WC gives antimony dioxide in Fm-3m (remark: doubtful: it includes the strain energy of another functional's geometry) an energy relative to the C2/c structure of 358.9 meV/atom.

PBE predicts that germanium(IV) oxide in I4$_{1}$/amd has an energy relative to the C2/c structure of -27.39 meV/atom.

SevenNet-0 (machine-learned potential) predicts that ditantalum pentoxide in I4/mmm has an energy relative to the C2/c structure of 90.87 meV/atom.

RPBE gives post-perovskite magnesium metagermanate (remark: doubtful: it includes the strain energy of another functional's geometry) an energy relative to the C2/c structure of 151.6 meV/atom.

SevenNet-l3i5 (machine-learned potential) gives stishovite (silicon(IV) oxide) an energy relative to the C2/c structure of 188.6 meV/atom.

PET-OMat-S (machine-learned potential) predicts that TiVO4 in Imm2 has an energy relative to the C2/c structure of 5.15 meV/atom.

PET-OMat-S+D3(BJ) (machine-learned potential) predicts that oxovanadium(V) phosphate in C2/m has an energy relative to the C2/c structure of -29.28 meV/atom.

r2SCAN predicts that cubic nickel diarsenide (remark: doubtful: it includes the strain energy of another functional's geometry) has an energy relative to the C2/c structure of -74.29 meV/atom.

LDA gives rutile tin(IV) oxide in P4$_{2}$/mnm an energy relative to the C2/c structure of -345.7 meV/atom.

PBE gives ilmenite-type lithium metatantalate an energy relative to the C2/c structure of -3.68 meV/atom.

PBE gives TiO2 in P3221 (remark: doubtful: it includes the strain energy of another functional's geometry) an energy relative to the C2/c structure of -10.24 meV/atom.

PBE+U predicts that YMn₂O₄ in R3̄m, No. 166 (remark: doubtful: it includes the strain energy of another functional's geometry) has an energy relative to the C2/c structure of 47.20 meV/atom.

PBEsol gives ilmenite-type lithium metaniobate an energy relative to the C2/c structure of -18.80 meV/atom.

r2SCAN gives R-diniobium pentoxide in C2/m (remark: doubtful: it includes the strain energy of another functional's geometry) an energy relative to the C2/c structure of 5.08 meV/atom.

SevenNet-l3i5 (machine-learned potential) gives CoCdO3 in Pnma an energy relative to the C2/c structure of 42.06 meV/atom.